DFT results

Formula; Space group; System; Functional; Result
ordered YSn₀.₅Ge₀.₅; Amm2; 1 + 1 superlattice; rMS-RPBEl; calculated E_g 0.0 eV
SiS₂; -; two-dimensional (2D) nanosheet, two layers, parallel, S over a deeper S; PBEsol+D3(BJ); EA 5.0 eV
CuPtW; P4/nmm; -; DFT (PBEsol); density of states within about 0.4 eV of the Fermi energy 0.425 states/eV per atom
ordered Zr₀.₅Ti₀.₅Co₂; F4̄3m; -; PET-OMat-S (machine-learned potential); incompressibility 151 GPa